Calculated properties

With r2SCAN+rVV10, we obtain for P63/mmc Ti2AlN(0001) on R-3m GaGeTe(0001) a d_min (film–substrate) of 2.65 Å and a potential step due to the interface dipole of 0.657 eV.